DFT results

We ran r²SCAN on Ba₃C₆NF₂ (space group R3m) and found that its volume is 16.3 A^3/atom.